Computed values

r2SCAN run on amorphous InGaZnO4 (a-InGaZnO4), O atom (bonded to 2 In and 1 Zn; 2.37 Å from the defect) at interstitial H (charge +1; as a hydroxyl; nearest metals Zn at 2.3 Å, Zn at 2.5 Å, In at 2.5 Å, In at 2.6 Å and In at 2.8 Å) (remark: not checked against measurements; a learned potential made the glass; without the cell's charged background, about 0.2 eV higher per unit of positive charge; with the core hole its sign may differ) finished: initial-state contribution to the O 1s binding energy shift from the average over O atoms in the defect-free film = -0.48 eV, initial-state ΔBE(O 1s) vs. the same atom without the defect = 0.03 eV